DFT results

CoNi3Ge4 (Pm) was studied in PBEsol, where its mean atomic volume equals 13.0 A^3/atom. Within MS2, HfNbCr2Mo4 (P4/mmm, No. 123) is found to have a calculated band gap of 0.00 eV.